First-principles data

Task: estimate the PBE0-D3(BJ) result for the gas-phase reaction AlCl2(OtBu) → AlCl(OtBu) + Cl.
Answer: Al-L bond length in the reactant (L = leaving ligand, bound through Cl) 2.083 Å, total Wiberg-Mayer bond order to the leaving ligand 0.93, relaxed stretching force constant of the bond being broken 265 N/m, net charge on the dissociating ligand in the undissociated reactant from Bader analysis -0.82 e and electronic dissociation energy to frozen fragments 486 kJ mol⁻¹